First-principles data

We ran r2SCAN on ZrTaNb₂ (space group #123) and found that its ρλ product along the least favorable axis is 7.24 ×10⁻¹⁶ Ω m².